First-principles data

Calculations on the (010) surface of stibioclaudetite (SbAsO3) [P21/c] (ending in AsO over SbO, from the bulk band edges) with HSE06 hybrid DFT yield an E_vac − E_CBM of 1.79 eV.

Calculations on the point defect V_Ga in ZnGaAsS [No. 160] (under the most favorable growth conditions for the defect) with r2SCAN with HSE06 band edges (remark: further charges may be stable) yield a defect formation energy at mid-gap of 2.19 eV.

Calculations on the (10-10) surface of hcp Co [P63/mmc] (ending in Co over Co) with r2SCAN meta-GGA yield a local moment on the cobalt atoms nearest the surface of 2.05 μB.

Calculations on the (0001) surface of Cs2NaCrF6 [R-3m] (ending in half a plane of Na over CsF3, from the bulk band edges) with HSE06 hybrid DFT yield an E_vac − E_CBM of -0.92 eV.

With HSE06 hybrid DFT, we obtain for the point defect Al_La in La3AlO6 [No. 36] (8b (0.19, 0.39, 0.04)) a (2+/0) transition level above the valence band of 1.50 eV, a (2+/0) transition level below the conduction band of 4.30 eV, a (0/−) acceptor level above the valence band of 4.73 eV, a (0/−) acceptor level below the conduction band of 1.07 eV, a (−/2−) double acceptor level above the valence band of 4.92 eV and a (−/2−) double acceptor level below the conduction band of 0.87 eV.

Calculations on W_Hf–V_Zr in ordered Hf0.5Zr0.5O2 [No. 7] (chemically ordered alloy) with r2SCAN meta-GGA (remark: some electrons of W_Hf–v_Zr(-8) may be the host's own; W_Hf–v_Zr(-8) may not be converged; the host may rearrange around W_Hf–v_Zr(-8); some electrons of W_Hf(-4) may be the host's own; v_Zr can rearrange into a lower defect; a level of W_Hf–v_Zr may be missing) yield an E_bind (positive means attraction) for W_Hf⁴⁻ + V_Zr⁴⁻ → (W_Hf–V_Zr)⁸⁻ of -1.33 eV.

With r2SCAN+rVV10 with HSE06 band edges, we obtain for the point defect V_Ba in BaTb2S4 [No. 62] (under the most favorable growth conditions for the defect) a defect formation energy at mid-gap of 1.03 eV.

With HSE06 hybrid DFT, we obtain for ordered InAs0.875P0.125 (110) [No. 216] (top layer In4As4, then In4As3P, from the bulk band edges) an IP of 5.25 eV.

With r2SCAN meta-GGA, we obtain for YTaO4 (010) [No. 14] (top layer O, then O and YTa, from the bulk band edges) an E_vac − E_CBM of 4.31 eV.

With r2SCAN meta-GGA, we obtain for the (100) surface of Ba6ZrO8 [Fm-3m] (ending in Ba2ZrO4 over O, from the bulk band edges) an IP of 4.02 eV.

With r2SCAN meta-GGA, we obtain for rutile MgF2 (101) [No. 136] (top layer F, then Mg) an occupied surface-state energy relative to the VBM of 0.61 eV, a lowest empty surface level below the bottom of the conduction band of 0.35 eV and a mean tensile surface stress (τ11 + τ22)/2 of 0.9 N/m.

Calculations on the point defect Ba_i in BaMg2Bi2 [No. 164] (under the most favorable growth conditions for the defect) with r2SCAN+rVV10 with HSE06 band edges (remark: further charges may be stable) yield a defect formation energy at the valence band maximum (q = +2) of 0.52 eV, a defect formation energy at the valence band maximum (q = +1) of 1.62 eV and a defect formation energy at the valence band maximum (q = 0) of 2.74 eV.